PdZnAl, thin (110)-oriented layer, approx. thickness 8 Å, Ga instead of the outermost Zn by GGA-PBEsol -> average distance from each atom to its closest neighbor 2.489 Å, geometric thickness (center to center of the outermost atoms) 6.416 Å, nearest-neighbour distance from a substitution site to the rest of the slab 2.468 Å
(100)-oriented Pb₅S₄Se surface (#12), 12.3-Å-thick slab by r²SCAN -> average distance from each atom to its closest neighbor 2.777 Å, film thickness (nucleus to nucleus) 10.91 Å, minimum nearest-neighbour distance 2.682 Å
LaAgHf2O6 (Pmn21), neutral O interstitial, 40-atom cell, from the pure elements by revPBE (remark: doubtful: it includes the strain energy of another functional's geometry) -> formation energy 1.28 eV
(100)-oriented CoNiCu surface (#44), 6.1-Å-thick slab by GGA-PBE (remark: doubtful: it includes the strain energy of another functional's geometry) -> surface formation energy 2.06 J/m^2
TaNbCN (#160) by GGA-PBE -> near-Fermi-level density of states (DOS, window half-width ≈ 0.4 eV) 0.304 states/eV per atom
CuPt-ordered GaAlAs2 (R3m), (11-20) surface, 6.0 Å film by PW91 -> ionization potential 5.11 eV
(112̄0)-oriented NiTeSe surface (#156), 5.6-Å-thick slab by LDA -> near-Fermi-level density of states (DOS, window half-width ≈ 0.2 eV) 0.750 states/eV per atom
AgAlS2 (P3m1), (11-20) surface, 12.2 Å film by GGA-PBEsol -> electron affinity χ 4.32 eV
ZrTaTe₄ (#164), Br incorporated on the Te sublattice (Br_Te) (next to 3 Zr), x_Br = 6.25% by r²SCAN -> near-Fermi-level density of states (DOS, window half-width ≈ 0.4 eV) 0.473 states/eV per atom
(001)-oriented thallous chloride surface (#225), 16.3-Å-thick slab by GGA-PBE -> surface formation energy 0.07 J/m^2
(112̄0)-oriented potassium lutetium tetrafluoride surface (#166), 7.7-Å-thick slab by GGA-PBEsol -> average distance from each atom to its closest neighbor 2.210 Å, film thickness (nucleus to nucleus) 6.312 Å, minimum nearest-neighbour distance 2.080 Å
Li4C2PN3 (Amm2) by PET-OMat-S (machine-learned potential) -> formation energy from the elements -0.54 eV/atom
TiNbW2S4Se4 (P-6m2), Sb substituting for Se (site 1 of 2), 6.25% Sb by PBE+D3(BJ) -> near-Fermi-level density of states (DOS, window half-width ≈ 0.4 eV) 0.484 states/eV per atom
(010)-oriented Co₄HfZrSi₄ surface (#12), 7.4-Å-thick slab by RPBE (remark: doubtful: it includes the strain energy of another functional's geometry) -> surface formation energy 2.53 J/m^2
löllingite-type ruthenium diarsenide, Mn incorporated on the Ru sublattice (Mn_Ru), 1 out of 8 by GGA-PBEsol (remark: doubtful) -> cell spin magnetic moment 1 μ_B
Ti₂TaNi₂PdGe₃ (#38) by r²SCAN (remark: doubtful: it includes the strain energy of another functional's geometry) -> formation energy from the elements -0.58 eV/atom
rutile germanium oxide (#136) by revTPSS (remark: doubtful: it includes the strain energy of another functional's geometry) -> formation energy from the elements -1.67 eV/atom; vs experiment: formation enthalpy -580.2 kJ/mol (crII, 298.15 K)
(0001)-oriented hcp aluminium surface, 4.7-Å-thick slab by GGA-PBE -> average distance from each atom to its closest neighbor 2.855 Å, film thickness (nucleus to nucleus) 2.393 Å, minimum nearest-neighbour distance 2.855 Å
Pb6Sn4Se3STe6 (C2) by GGA-PBEsol -> mean atomic volume 30.2 Å³/atom
HfTi2Fe (P4/mmm) by PET-OMat-S (machine-learned potential) -> lowest zone-center optical phonon frequency (negative if imaginary) 125.0 1/cm
LiAg (#141) by GGA-PBEsol -> near-Fermi-level density of states (DOS, window half-width ≈ 0.4 eV) 0.306 states/eV per atom
TaNbN₂ (#187) by GGA-PBE -> formation energy from the elements -1.16 eV/atom
ScInAlN3 (Imm2) by GGA-PBE (remark: doubtful) -> CBM effective mass 0.23 m0
CoAl, (110) film, about 8 Å thick by LDA -> E_vac − E_F 5.11 eV
24R-SiC (R3m), B substituting for Si (site 4 of 8), 12.5% B by GGA-PBE -> cell length a 3.084 Å, c-axis lattice parameter 60.22 Å, average distance from the dopant site to its 4 nearest neighbors 1.931 Å, volume change per atom -2.593 %
TaWMoP₃ (#156), C incorporated on the P sublattice (C_P) (next to 3 Ta and 3 W), 1 out of 12 by r²SCAN -> substitution energy 1.76 eV
Na₂LiGa₃S₃Se₃ (#157) by PET-OMAD-S (machine-learned potential) -> mean atomic volume 19.3 Å³/atom
Cu (Fm-3m), (001) surface, 3.6 Å film by r2SCAN+D3(BJ) -> E_vac − E_F 4.75 eV; vs experiment: work function 4.6 eV (single crystal, (001) face)
In₂GaAlO₆ (#146) by PBE+D3(BJ) -> harmonic average of the effective mass of holes over crystal directions 1.715 m0
Bi₄S₃Te₃ (#12), two-dimensional (2D) nanosheet, 1 layer thick by PBE+D3(BJ) -> formation energy from the elements -0.24 eV/atom
SrAuSi₃ (#107) by LDA -> near-Fermi-level density of states (DOS, window half-width ≈ 0.2 eV) 0.251 states/eV per atom
NaTlO2 (R-3m) by GGA-PBEsol -> cell length a 3.367 Å, c-axis lattice parameter 16.50 Å; vs experiment: a = 3.35, c = 16.52 Å (α-NaFeO2 type)